Relaxed structures from a DFT study of these cases:
- (1-ethyl-1,4-cyclohexadiene)(ethylbenzene)ruthenium adsorbed on wurtzite CoO(0001) with 5.7 bridging OH per nm² (a model of cobalt's native oxide)
- the reaction Ru(PhEt)(Et-chd) → C16H21Ru* + H* (by C-H scission, and then H2O leaves to the gas, taking the surface's OH with it; Ru(PhEt)(Et-chd) = (1-ethyl-1,4-cyclohexadiene)(ethylbenzene)ruthenium) on wurtzite CoO(0001) with 5.7 bridging OH per nm² (a model of cobalt's native oxide)
- the reaction Ru(PhEt)(Et-chd) → Ru(PhEt)* + Et-chd (Ru(PhEt)(Et-chd) = (1-ethyl-1,4-cyclohexadiene)(ethylbenzene)ruthenium) on wurtzite CoO(0001) with 5.7 bridging OH per nm² (a model of cobalt's native oxide)
- the reaction O-H* + Ru(PhEt)(Et-chd) → O-Ru(PhEt)(Et-chd·H)* (Ru(PhEt)(Et-chd) = (1-ethyl-1,4-cyclohexadiene)(ethylbenzene)ruthenium) on wurtzite CoO(0001) with 5.7 bridging OH per nm² (a model of cobalt's native oxide)

They can include metastable forms and reference structures, such as a clean host or a free molecule. Learned potentials proposed many of the starting structures, and made any amorphous part.

A slab (C8Co48H26O56Ru), relaxed in r2SCAN+rVV10 with the first 40 atoms held:
139
Lattice="12.7368 0 0 -6.3684 11.0304 0 0 0 32.5" pbc="T T F"
H 1.754 0.906 6.001
H 8.122 0.905 6.001
H 0.161 3.662 6
H 6.529 3.664 6.001
H -1.429 6.42 6.001
H 4.937 6.42 6.001
H -3.023 9.176 6.001
H 3.343 9.178 6.001
O 1.616 0.842 6.953
O 7.983 0.842 6.953
O 4.662 0.851 7.036
O 11.029 0.853 7.035
O 0.023 3.598 6.952
O 3.07 3.609 7.035
O 6.391 3.6 6.953
O 9.437 3.61 7.036
O -1.568 6.356 6.953
O 1.477 6.366 7.036
O 4.799 6.357 6.953
O 7.845 6.368 7.035
O -3.161 9.113 6.953
O -0.115 9.124 7.035
O 3.206 9.114 6.953
O 6.253 9.126 7.036
Co -0.131 1.685 7.573
Co 6.238 1.686 7.574
Co -1.722 4.443 7.574
Co 4.645 4.444 7.574
Co -3.314 7.199 7.574
Co 3.053 7.201 7.574
Co -4.906 9.958 7.574
Co 1.46 9.959 7.574
Co 3.228 1.888 7.74
Co 9.595 1.89 7.74
Co 1.635 4.645 7.739
Co 8.002 4.647 7.74
Co 0.044 7.403 7.741
Co 6.411 7.405 7.74
Co -1.55 10.16 7.74
Co 4.818 10.162 7.739
O 6.368 1.782 9.507
O -0.036 1.862 9.533
O 4.769 4.529 9.508
O -1.66 4.648 9.51
O 3.155 7.289 9.513
O -3.264 7.426 9.513
O 1.533 10.038 9.522
O -4.863 10.168 9.528
O 3.222 1.793 9.702
O 9.56 1.916 9.702
O 1.641 4.558 9.699
O 7.964 4.677 9.7
O 0.06 7.333 9.71
O 6.35 7.42 9.691
O -1.533 10.067 9.696
O 4.721 10.184 9.692
Co 7.968 0.857 10.116
Co 6.374 3.627 10.127
Co -0.066 3.723 10.135
Co 4.758 6.378 10.121
Co -1.659 6.503 10.119
Co 3.138 9.132 10.145
Co 1.54 0.954 10.242
Co -3.25 9.271 10.158
Co 4.832 0.876 10.344
Co 6.318 9.274 10.348
Co 11.144 0.996 10.387
Co 3.237 3.642 10.375
Co 9.55 3.765 10.39
Co 1.634 6.394 10.4
Co 7.946 6.528 10.376
Co 0.02 9.156 10.462
O 8.095 0.651 12.018
O 6.475 3.428 12.031
O 4.83 6.169 12.021
O -1.746 6.583 12.032
O 3.186 8.906 12.048
O -0.18 3.794 12.053
O -3.301 9.392 12.069
O 1.527 1.003 12.203
O 4.988 0.8 12.321
O 3.297 3.549 12.35
O 6.205 9.301 12.324
O 11.125 1.036 12.385
O 9.499 3.826 12.387
O 1.687 6.282 12.396
O 7.89 6.598 12.369
O 0.022 9.078 12.466
Co 3.28 1.583 12.723
Co 6.649 1.679 12.823
Co 9.422 1.9 12.836
Co 1.568 4.374 12.849
Co 4.974 4.42 12.809
Co 7.788 4.685 12.847
Co -1.624 4.82 12.846
Co 6.157 7.404 12.844
Co -3.217 7.594 12.781
Co -0.006 2.03 12.862
Co -0.036 7.173 12.88
Co 3.361 7.163 12.858
Co 1.719 9.931 12.856
Co -4.883 10.193 12.864
Co 4.524 10.152 12.857
Co -1.707 10.094 13.123
O 0.978 3.064 14.227
O 6.353 4.76 14.235
O -0.654 5.859 14.247
O 8.029 1.968 14.258
O 4.75 7.455 14.264
O -2.309 8.506 14.278
O 3.114 10.249 14.257
H 1.66 2.558 14.697
O -4.43 10.288 14.745
H 9.36 0.007 14.798
H 7.943 2.753 14.812
H -0.057 5.377 14.83
H 6.196 5.544 14.775
H -1.687 7.959 14.773
H 4.627 8.22 14.837
Ru 3.543 0.577 15.033
H 3.398 4.151 15.009
H -3.973 9.456 14.957
H 5.69 2.705 15.166
H 6.457 0.36 15.532
C 5.076 2.011 15.73
C 5.508 0.681 15.947
C 3.499 3.944 16.083
C 3.843 2.485 16.267
H 4.38 4.515 16.393
H 1.364 3.946 16.51
H 2.149 5.519 16.639
C -1.661 10.824 16.72
C 2.276 4.452 16.831
H -1.362 9.793 16.858
C 3.032 1.585 16.995
C 3.46 0.245 17.203
H 2.067 1.901 17.367
H -3.577 10.576 17.69
H 2.387 4.319 17.909

A slab (C8Co48H26O56Ru, net moment 2 μB), relaxed in r2SCAN+rVV10 with the first 40 atoms held:
139
Lattice="12.7368 0 0 -6.3684 11.0304 0 0 0 32.5" pbc="T T F"
H 1.754 0.906 6.001
H 8.122 0.905 6.001
H 0.161 3.662 6
H 6.529 3.664 6.001
H -1.429 6.42 6.001
H 4.937 6.42 6.001
H -3.023 9.176 6.001
H 3.343 9.178 6.001
O 1.616 0.842 6.953
O 7.983 0.842 6.953
O 4.662 0.851 7.036
O 11.029 0.853 7.035
O 0.023 3.598 6.952
O 3.07 3.609 7.035
O 6.391 3.6 6.953
O 9.437 3.61 7.036
O -1.568 6.356 6.953
O 1.477 6.366 7.036
O 4.799 6.357 6.953
O 7.845 6.368 7.035
O -3.161 9.113 6.953
O -0.115 9.124 7.035
O 3.206 9.114 6.953
O 6.253 9.126 7.036
Co -0.131 1.685 7.573
Co 6.238 1.686 7.574
Co -1.722 4.443 7.574
Co 4.645 4.444 7.574
Co -3.314 7.199 7.574
Co 3.053 7.201 7.574
Co -4.906 9.958 7.574
Co 1.46 9.959 7.574
Co 3.228 1.888 7.74
Co 9.595 1.89 7.74
Co 1.635 4.645 7.739
Co 8.002 4.647 7.74
Co 0.044 7.403 7.741
Co 6.411 7.405 7.74
Co -1.55 10.16 7.74
Co 4.818 10.162 7.739
O 6.364 1.765 9.513
O -0.06 1.871 9.518
O 4.774 4.537 9.507
O -1.664 4.645 9.51
O 3.169 7.297 9.509
O -3.278 7.436 9.519
O 1.557 10.039 9.516
O -4.861 10.181 9.52
O 3.259 1.798 9.697
O 9.563 1.913 9.704
O 1.639 4.552 9.697
O 7.958 4.671 9.702
O 0.051 7.323 9.7
O 6.356 7.433 9.696
O -1.558 10.057 9.712
O 4.752 10.196 9.699
Co 7.976 0.858 10.122
Co 6.371 3.615 10.124
Co -0.07 3.716 10.149
Co 4.769 6.383 10.126
Co -1.674 6.5 10.105
Co 3.169 9.142 10.136
Co 1.538 0.985 10.181
Co -3.279 9.274 10.182
Co 4.839 0.866 10.384
Co 11.149 1.009 10.422
Co 3.24 3.646 10.37
Co 9.546 3.759 10.392
Co 1.64 6.395 10.368
Co 7.939 6.52 10.384
Co 0.036 9.153 10.415
Co 6.339 9.285 10.379
O 8.094 0.638 12.024
O 6.451 3.392 12.027
O 4.853 6.165 12.028
O -1.769 6.576 12.015
O 3.26 8.919 12.038
O 1.518 1.103 12.097
O -0.179 3.759 12.058
O -3.405 9.358 12.123
O 3.295 3.559 12.348
O 4.951 0.747 12.383
O 11.124 1.053 12.412
O 9.488 3.811 12.39
O 1.699 6.306 12.357
O 7.873 6.553 12.382
O 0.088 9.068 12.414
O 6.299 9.316 12.362
Co 3.232 1.595 12.697
Co 6.624 1.644 12.817
Co 1.567 4.406 12.82
Co 4.974 4.411 12.816
Co -1.623 4.805 12.82
Co -0.032 7.155 12.838
Co 3.377 7.167 12.838
Co -3.251 7.536 12.828
Co 1.788 9.922 12.849
Co 9.414 1.889 12.857
Co 7.768 4.639 12.859
Co 6.166 7.415 12.852
Co 4.603 10.165 12.855
Co 0.019 2.045 13.024
Co -1.676 9.906 12.969
Co -4.804 10.309 12.968
O -0.652 5.855 14.215
O -2.184 8.419 14.225
O 7.981 1.944 14.259
O 0.9 3.325 14.323
O 6.341 4.686 14.259
O 4.747 7.459 14.267
O 3.18 10.226 14.264
O 0.708 0.35 14.394
H -0.047 5.315 14.739
H -1.575 7.815 14.672
H 7.853 2.721 14.814
H 6.2 5.464 14.812
H 4.582 8.235 14.815
H 3.028 11.007 14.809
H 1.554 2.898 14.896
Ru 2.699 0.708 14.993
H 5.33 2.106 15.133
H -6.193 10.968 15.082
H 3.749 4.106 15.231
H -0.903 10.655 15.321
C 4.581 1.566 15.707
C 4.652 0.156 15.804
C 3.535 2.299 16.337
C 3.518 3.799 16.258
H 2.515 4.172 16.485
H -2.679 9.389 16.548
C -2.702 10.469 16.535
H 5.547 4.076 16.966
C 2.553 1.568 17.051
H 4.532 5.515 17.101
C 2.623 0.152 17.16
C 4.542 4.428 17.204
H 1.713 2.1 17.484
H -4.535 10.645 17.673
H 4.327 4.176 18.244

A slab (C16Co48H38O56Ru), relaxed in r2SCAN+rVV10 with the first 40 atoms held:
159
Lattice="12.7368 0 0 -6.3684 11.0304 0 0 0 32.5" pbc="T T F"
H 1.754 0.906 6
H 8.122 0.905 6.001
H 0.161 3.662 6
H 6.529 3.664 6.001
H -1.429 6.42 6.001
H 4.937 6.42 6
H -3.023 9.176 6.001
H 3.343 9.178 6.001
O 1.616 0.842 6.953
O 7.983 0.842 6.953
O 4.662 0.851 7.036
O 11.029 0.853 7.035
O 0.023 3.598 6.952
O 3.07 3.609 7.035
O 6.391 3.6 6.953
O 9.437 3.61 7.036
O -1.568 6.356 6.953
O 1.477 6.366 7.036
O 4.799 6.357 6.953
O 7.845 6.368 7.035
O -3.161 9.113 6.953
O -0.115 9.124 7.035
O 3.206 9.114 6.953
O 6.253 9.126 7.036
Co -0.131 1.685 7.573
Co 6.238 1.686 7.574
Co -1.722 4.443 7.574
Co 4.645 4.444 7.574
Co -3.314 7.199 7.574
Co 3.053 7.201 7.574
Co -4.906 9.958 7.574
Co 1.46 9.959 7.574
Co 3.228 1.888 7.74
Co 9.595 1.89 7.74
Co 1.635 4.645 7.739
Co 8.002 4.647 7.74
Co 0.044 7.403 7.741
Co 6.411 7.405 7.739
Co -1.55 10.16 7.74
Co 4.818 10.162 7.739
O 6.377 1.744 9.535
O -0.074 1.909 9.501
O 4.75 4.531 9.511
O -1.685 4.655 9.512
O 3.152 7.302 9.506
O -3.279 7.404 9.515
O 1.555 10.133 9.544
O -4.867 10.169 9.513
O 3.241 1.785 9.695
O 9.528 1.905 9.711
O 1.641 4.559 9.698
O 7.936 4.675 9.697
O 0.055 7.324 9.703
O 6.35 7.428 9.697
O -1.554 10.043 9.695
O 4.758 10.173 9.687
Co 1.513 0.986 10.137
Co 6.354 3.607 10.101
Co -0.082 3.747 10.139
Co 4.754 6.386 10.114
Co -1.669 6.503 10.132
Co -3.278 9.247 10.147
Co 3.145 9.158 10.1
Co 7.97 0.903 10.318
Co 4.824 0.853 10.367
Co 11.135 1 10.356
Co 3.221 3.624 10.37
Co 9.526 3.753 10.384
Co 1.639 6.396 10.389
Co 7.931 6.519 10.393
Co 0.049 9.163 10.387
Co 6.344 9.274 10.384
O 1.423 1.071 12.049
O 6.424 3.414 12.013
O 4.834 6.184 12.015
O -1.756 6.609 12.046
O 3.193 8.935 11.995
O -0.181 3.831 12.05
O -3.372 9.339 12.063
O 8.146 0.874 12.297
O 11.159 0.992 12.312
O 4.849 0.738 12.354
O 3.266 3.513 12.359
O 9.44 3.858 12.36
O 1.695 6.298 12.381
O 7.869 6.591 12.398
O 0.13 9.09 12.389
O 6.296 9.319 12.38
Co 6.485 1.67 12.83
Co 4.918 4.418 12.764
Co 7.726 4.674 12.789
Co -1.651 4.819 12.835
Co 3.361 7.2 12.831
Co 4.565 10.144 12.816
Co 3.14 1.621 12.879
Co -0.041 2.052 12.871
Co 1.551 4.4 12.865
Co -0.021 7.172 12.869
Co 6.155 7.421 12.868
Co -3.239 7.563 12.852
Co -1.627 9.883 12.873
Co 1.79 10.023 12.851
Co -4.842 10.33 12.853
Co 9.631 2.011 13.115
O 2.51 0.331 14.249
O 0.959 3.116 14.233
O 6.231 4.691 14.248
O -0.645 5.859 14.226
O -2.243 8.588 14.243
O 3.182 10.11 14.24
O 4.731 7.465 14.255
O 6.643 2.158 14.815
H 6.504 3.145 14.848
H -0.073 5.355 14.818
H 6.045 5.449 14.816
H -1.657 8.101 14.833
H 4.569 8.241 14.806
H -3.272 10.876 14.839
H 11.481 0.423 14.866
H 1.527 2.647 14.853
H 8.432 4.115 14.911
H 3.131 10.789 14.932
C 10.305 2.262 15.02
H -2.943 5.22 14.979
H 7.473 1.957 15.293
C 11.261 1.288 15.486
C 9.204 4.506 15.576
C 10.11 3.36 15.937
H 7.831 5.993 16.315
H 6.706 0.136 16.453
H 2.428 9.799 16.505
C 11.936 1.346 16.719
C 8.542 5.267 16.716
H -0.12 0.547 16.993
Ru 9.702 1.443 17.122
C 10.764 3.407 17.191
C 2.256 10.574 17.246
H 9.265 5.829 17.31
C 7.246 0.147 17.402
H 8.004 4.592 17.386
H 7.021 2.396 17.497
H 4.686 9.476 17.507
C -1.082 2.391 17.619
C 7.645 1.556 17.787
H -2.195 4.219 17.871
H 0.24 10.668 18.147
C 3.145 10.694 18.343
C 4.313 9.76 18.498
H -0.595 2.452 18.584
H 3.134 7.958 18.768
C 8.527 1.668 18.894
H 5.134 10.272 19.013
C 3.925 8.505 19.284
H 8.632 2.614 19.416
H 4.779 7.836 19.408
C 8.969 0.386 19.562
H 1.807 10.874 20.105
H 9.778 0.583 20.271
H 3.557 8.766 20.278

A slab (C16Co48H38O56Ru), relaxed in r2SCAN+rVV10 with the first 40 atoms held:
159
Lattice="12.7368 0 0 -6.3684 11.0304 0 0 0 32.5" pbc="T T F"
H 1.754 0.906 6.001
H 8.122 0.905 6.001
H 0.161 3.662 6
H 6.529 3.664 6.001
H -1.429 6.42 6.001
H 4.937 6.42 6.001
H -3.023 9.176 6.001
H 3.343 9.177 6.001
O 1.616 0.841 6.953
O 7.983 0.842 6.953
O 4.662 0.851 7.036
O 11.029 0.853 7.035
O 0.023 3.599 6.952
O 3.07 3.609 7.035
O 6.391 3.6 6.953
O 9.437 3.61 7.036
O -1.568 6.356 6.953
O 1.477 6.366 7.036
O 4.799 6.357 6.953
O 7.845 6.368 7.035
O -3.161 9.113 6.953
O -0.115 9.124 7.035
O 3.206 9.114 6.953
O 6.253 9.125 7.036
Co -0.131 1.685 7.573
Co 6.237 1.686 7.574
Co -1.722 4.443 7.574
Co 4.645 4.444 7.574
Co -3.314 7.199 7.574
Co 3.053 7.201 7.574
Co -4.906 9.958 7.574
Co 1.461 9.959 7.574
Co 3.227 1.888 7.74
Co 9.595 1.89 7.74
Co 1.635 4.645 7.739
Co 8.002 4.647 7.74
Co 0.044 7.403 7.741
Co 6.411 7.405 7.739
Co -1.549 10.16 7.74
Co 4.818 10.162 7.739
O 6.33 1.831 9.528
O -0.08 1.913 9.499
O 4.772 4.526 9.521
O -1.694 4.643 9.512
O 3.169 7.316 9.519
O -3.29 7.398 9.514
O 1.57 10.08 9.52
O -4.871 10.169 9.509
O 3.227 1.79 9.696
O 9.529 1.923 9.695
O 1.666 4.562 9.695
O 7.966 4.662 9.709
O 0.059 7.31 9.7
O 6.365 7.409 9.704
O -1.541 10.07 9.699
O 4.753 10.185 9.701
Co 7.931 0.907 10.128
Co 1.504 0.986 10.129
Co -0.07 3.762 10.104
Co 4.764 6.376 10.128
Co -1.675 6.493 10.109
Co -3.269 9.246 10.112
Co 6.379 3.664 10.232
Co 3.16 9.153 10.154
Co 4.82 0.885 10.372
Co 11.124 1.023 10.356
Co 3.244 3.629 10.384
Co 1.65 6.394 10.385
Co 7.941 6.486 10.437
Co 0.049 9.152 10.368
Co 6.343 9.261 10.365
Co 9.529 3.754 10.453
O 7.986 0.747 12.043
O 1.39 1.064 12.042
O -0.128 3.863 12.013
O 4.802 6.174 12.036
O -1.748 6.609 12.02
O -3.359 9.368 12.024
O 6.519 3.56 12.15
O 3.228 9.001 12.089
O 11.105 1.091 12.332
O 4.871 0.791 12.374
O 3.276 3.502 12.37
O 9.534 3.75 12.429
O 1.734 6.308 12.379
O 7.897 6.55 12.42
O 0.113 9.063 12.369
O 6.268 9.302 12.364
Co 6.504 1.753 12.794
Co -0.052 2.094 12.827
Co -1.618 4.818 12.797
Co -0.006 7.161 12.828
Co 6.184 7.374 12.818
Co -3.232 7.586 12.803
Co -1.622 9.92 12.839
Co 1.731 10.018 12.784
Co 4.607 10.226 12.79
Co -4.866 10.3 12.81
Co 3.121 1.595 12.859
Co 1.585 4.405 12.866
Co 4.919 4.418 12.879
Co 3.377 7.223 12.856
Co 9.375 1.837 13.011
Co 7.9 4.633 13.237
O 3.112 10.824 14.097
O 2.455 0.258 14.217
O 0.871 3.151 14.239
O -0.611 5.883 14.189
O -2.201 8.599 14.191
O 7.769 2.313 14.288
O 4.771 7.484 14.266
O 6.106 4.966 14.367
H 9.328 5.889 14.441
H 5.757 5.801 14.726
H -1.597 8.07 14.727
H -0.028 5.379 14.768
H -3.357 10.777 14.815
H 1.396 2.698 14.907
H 4.758 8.219 14.886
H 7.821 1.678 15.011
H 3.393 2.181 15.039
H 10.488 3.699 15.004
H 7.511 7.463 15.018
H 3.148 10.686 15.047
H 5.059 0.36 15.086
C 9.089 5.322 15.356
H 2.815 4.559 15.541
C 4.064 2.787 15.64
C 10.108 4.297 15.84
Ru 7.382 4.165 15.912
C 3.723 4.128 15.953
H 6.476 0.495 16.114
C 5.399 0.7 16.072
C 7.631 7.327 16.103
C 5.151 2.175 16.221
H -3.362 8.599 16.248
H -1.751 4.729 16.344
C 8.307 6.007 16.364
H 6.618 7.296 16.524
H -4.886 9.459 16.455
C 9.233 3.462 16.743
C -4.359 8.528 16.681
H 9.383 2.387 16.825
C 4.498 4.852 16.817
H 3.624 0.038 17.13
C 6.003 2.916 17.087
H 4.204 5.858 17.097
H -1.458 9.854 17.064
C -1.663 10.921 17.17
C 5.702 4.306 17.358
C 8.531 4.166 17.73
H 6.603 2.342 17.788
C 8.682 5.665 17.793
H -4.264 8.451 17.767
H -3.056 6.016 18.105
H 5.046 0.211 18.157
H 6.085 4.765 18.263
H 7.956 6.096 18.487
H 8.094 3.637 18.571

A slab (C16Co48H36O55Ru), relaxed in r2SCAN+rVV10 with the first 40 atoms held:
156
Lattice="12.7368 0 0 -6.3684 11.0304 0 0 0 32.5" pbc="T T F"
H 1.754 0.906 6.001
H 8.122 0.905 6.001
H 0.161 3.662 6
H 6.529 3.664 6.001
H -1.429 6.42 6.001
H 4.937 6.42 6.001
H -3.023 9.176 6.001
H 3.343 9.177 6.001
O 1.616 0.841 6.953
O 7.983 0.842 6.953
O 4.662 0.851 7.036
O 11.029 0.853 7.035
O 0.023 3.599 6.952
O 3.07 3.609 7.035
O 6.391 3.6 6.953
O 9.437 3.61 7.036
O -1.568 6.356 6.953
O 1.477 6.366 7.036
O 4.799 6.357 6.953
O 7.845 6.368 7.035
O -3.161 9.113 6.953
O -0.115 9.124 7.035
O 3.206 9.114 6.953
O 6.253 9.125 7.036
Co -0.131 1.685 7.573
Co 6.237 1.686 7.574
Co -1.722 4.443 7.574
Co 4.645 4.444 7.574
Co -3.314 7.199 7.574
Co 3.053 7.201 7.574
Co -4.906 9.958 7.574
Co 1.461 9.959 7.574
Co 3.227 1.888 7.74
Co 9.595 1.89 7.74
Co 1.635 4.645 7.739
Co 8.002 4.647 7.74
Co 0.044 7.403 7.741
Co 6.411 7.405 7.739
Co -1.549 10.16 7.74
Co 4.818 10.162 7.739
O 6.367 1.759 9.527
O -0.078 1.909 9.501
O 4.753 4.524 9.513
O -1.678 4.654 9.51
O 3.151 7.307 9.504
O -3.278 7.394 9.516
O -4.863 10.162 9.514
O 1.553 10.153 9.549
O 3.226 1.782 9.697
O 9.53 1.897 9.711
O 1.645 4.561 9.699
O 7.927 4.665 9.696
O 0.058 7.337 9.704
O 6.351 7.42 9.695
O -1.556 10.036 9.699
O 4.762 10.171 9.686
Co 1.499 0.977 10.142
Co 6.349 3.619 10.141
Co -0.076 3.746 10.146
Co 4.752 6.384 10.108
Co -1.662 6.502 10.133
Co 3.144 9.165 10.093
Co -3.279 9.234 10.153
Co 4.807 0.845 10.336
Co 7.96 0.925 10.314
Co 11.137 0.994 10.365
Co 3.223 3.624 10.376
Co 9.527 3.752 10.372
Co 1.638 6.4 10.389
Co 7.929 6.506 10.396
Co 0.055 9.172 10.399
Co 6.345 9.265 10.383
O 4.809 6.164 12.002
O -1.739 6.603 12.045
O 3.176 8.947 11.985
O 1.397 1.052 12.052
O 6.451 3.35 12.052
O -0.164 3.822 12.057
O -3.375 9.312 12.071
O 8.184 0.928 12.335
O 11.16 0.979 12.318
O 9.451 3.875 12.337
O 4.779 0.701 12.379
O 3.283 3.504 12.362
O 1.689 6.296 12.378
O 7.872 6.565 12.39
O 0.138 9.103 12.403
O 6.292 9.292 12.373
Co 6.433 1.519 12.517
Co 4.933 4.412 12.799
Co -1.633 4.813 12.844
Co 3.351 7.208 12.819
Co 4.569 10.132 12.824
Co 3.078 1.631 12.909
Co -0.052 2.044 12.897
Co 1.566 4.396 12.863
Co 7.741 4.65 12.865
Co -0.016 7.174 12.883
Co 6.148 7.385 12.861
Co -3.242 7.528 12.851
Co -1.64 9.837 12.897
Co 1.801 10.048 12.864
Co -4.851 10.304 12.852
Co 9.683 2.072 13.129
O 0.99 3.101 14.231
O 6.239 4.777 14.192
O -0.64 5.86 14.234
O 4.715 7.475 14.234
O 3.197 10.078 14.243
O 2.489 0.3 14.253
O -2.255 8.543 14.254
H 9.625 5.013 14.669
H -0.073 5.362 14.835
H 6.064 5.534 14.764
H 4.548 8.258 14.775
H -3.29 10.847 14.842
H 11.479 0.482 14.896
H 1.537 2.652 14.885
H -1.679 8.057 14.855
C 10.393 2.364 15.008
H 3.147 10.74 14.959
H 8.198 4.125 15.203
H 0.826 10.54 15.251
H 6.956 2.003 15.368
C 11.172 1.302 15.541
C 9.152 4.538 15.544
C 10.03 3.388 15.968
H 8.241 6.402 16.108
C 7.242 1.428 16.248
C 0.735 10.952 16.264
C 8.877 5.635 16.559
H -0.22 10.582 16.679
Ru 9.32 1.492 16.844
C 11.522 1.19 16.914
H -2.939 6.126 16.88
H 2.514 9.698 16.881
C 1.963 10.612 17.086
H 12.056 0.316 17.265
C 10.522 3.359 17.309
H 8.364 5.256 17.445
C 7.355 2.06 17.509
H 7.164 3.124 17.607
C 11.235 2.259 17.797
H 10.271 4.165 17.987
C 8.46 0.215 18.353
C 7.338 1.167 18.73
H -1.196 2.217 18.835
H 6.367 0.683 18.936
H 3.806 10.145 18.987
C 2.947 10.654 19.437
H 7.617 1.734 19.622
H 1.78 8.842 19.7
H 9.715 0.423 20.069
C 2.159 9.668 20.304
H 1.302 10.158 20.771
H 2.78 9.253 21.099
